crystal	symmetry	case	method	remark	result
TiSi2	Fddd	randomly placed Ir atoms on Ti sites, 2.9 per 100 lattice sites, or 9% of the Ti sites	GGA-PBEsol	-	Fermi-level DOS per atom 0.33 states/(eV atom)
interstitial F diffusion along the Σ3 (111)[1-10] symmetric tilt boundary of CsCl-type IrAl	-	-	r²SCAN	not checked against measurements; some host atoms leave their sites in the lowest form	barrier height for diffusive migration along [1-10] 1.08 eV; barrier height for diffusive migration along [11-2] 1.08 eV; migration barrier along the easiest direction, referenced to bulk 0.58 eV; migration barrier in the easiest direction minus the bulk's, plus the segregation energy -3.21 eV
amorphous In-Ga-Zn oxide (In:Ga:Zn = 2:1:1)	-	In atom (with a share of the trapped electrons; neighbours O at 2.06, 2.16 and 2.19 Å; nearest metal Ga at 2.66 Å; 1.88 Å from the defect) at an O vacancy holding one H (charge -1; as H on metal; the missing O was bonded to 1 In, 1 Ga and 1 Zn; nearest metals Ga at 1.5 Å, In at 1.9 Å, Zn at 2.4 Å, Ga at 3.4 Å and Ga at 3.6 Å)	r²SCAN	such values missed their lab check, which had only other elements; a learned potential made the glass; it may ionize in a larger cell; metals trap two of the electrons, and in HSE06 such forms are almost never as stable as charge +1	C_Q (e²qQ/h) of ¹¹⁵In -267 MHz; quadrupolar asymmetry parameter η$_{Q}$ 0.36
2H-WS$_{2}$ (P63/mmc) substitutionally doped with molybdenum to 7.7×10²⁰ cm⁻³ (4.17% of the tungsten sites)	-	bulk layered host at its undoped r2SCAN+rVV10 lattice constants, regularly spaced neutral dopants, without spin-orbit effects	HSE06 on r²SCAN+rVV10 geometries	not checked against measurements	conduction band velocity normalized to the undoped band's at the level one electron per dopant would reach (corrected for the dopant array's band folding) 0.98; conduction-band unfolding weight at the nominal Fermi energy for one electron per impurity 96 %; Mo character of the conduction band at the Fermi level corresponding to one electron per dopant 3.7 %; percentage contribution of the replaced atom to the undoped conduction band, at the level it would fill to if each dopant gave one electron 3.1 %